{"formula": "surface decomposition of Al(C2H5)2I* to Al(C2H5)2* + I* on the Al termination of Al3Ta(110)", "xc": "rev-vdW-DF2", "remark": "this method missed its lab check; the top lies below the separated reactants or products", "intrinsic activation energy of the surface step, from the adsorbed reactant [eV]": 0.28, "apparent activation energy relative to the gas-phase reactant [eV]": -1.52}
{"formula": "reaction Ru(C6H6)(chd)* → Ru(cyclo[CH2CHCHCHCHCH])(C6H6)* + H* on Ru(0001) precovered with 10.1 H per nm²", "case": "1.59 nm² cell, chd: 1,3-cyclohexadiene", "xc": "r²SCAN+rVV10//rev-vdW-DF2", "remark": "the same calculation in rev-vdW-DF2 missed its lab check on clean surfaces' barriers; the search may have missed a lower arrangement of the layer", "intrinsic activation energy of the surface step, from the adsorbed reactant [eV]": 1.29, "change in transition-state energy from the clean surface, with both energies relative to the gas [eV]": 0.26}
{"formula": "CH3N(ads) → CH2N(ads) + H(ads) on ε-TaN(10-11) (N termination)", "xc": "r²SCAN+rVV10//rev-vdW-DF2", "remark": "the same calculation in rev-vdW-DF2 missed its lab check", "intrinsic activation energy of the surface step, from the adsorbed reactant [eV]": 0.90}
{"formula": "CF2C(O)CHC(CF2)O(a) → CF2C(O)CHC(CF)O(a) + F(a) on the Cu(111) facet", "xc": "rev-vdW-DF2", "remark": "this method missed its lab check", "intrinsic activation energy of the surface step, from the adsorbed reactant [eV]": 0.98}
{"formula": "dissociation of adsorbed cyclo[CH2CH2CH2CH2CH2CH2CH2CH] into cyclo[CH2CH2CH2CH2CH2CH2CHCH]* and H* on Rh(211)", "xc": "rev-vdW-DF2", "remark": "this method missed its lab check", "intrinsic activation energy of the surface step, from the adsorbed reactant [eV]": 0.03}
{"formula": "WOBr3(a) → WOBr2(a) + Br(a) on the W(110) facet", "xc": "rev-vdW-DF2", "remark": "this method missed its lab check; a bond is so stretched that an adsorbate may be little more than its pieces; the barrier may be too low, as DFT didn't follow the whole path; the path may not begin at the reactant's pose; DFT didn't follow the whole path", "intrinsic activation energy of the surface step, from the adsorbed reactant [eV]": 0.12}
{"formula": "BBB* → B2* + B* step on ruthenium/silicon-terminated CsCl-type RuSi(110)", "xc": "RPBE//rev-vdW-DF2", "remark": "the surface itself rearranges; the saddle has no imaginary mode on a rigid slab", "intrinsic activation energy of the surface step, from the adsorbed reactant [eV]": 1.23}
{"formula": "reaction Mo(NH2)Cp2* → Mo(NH2)(Cp)* + (Cp)* on Mo/N-terminated β-Mo2N(001)", "xc": "optB88-vdW//rev-vdW-DF2", "remark": "the same calculation in rev-vdW-DF2 missed its lab check", "intrinsic activation energy of the surface step, from the adsorbed reactant [eV]": 0.70}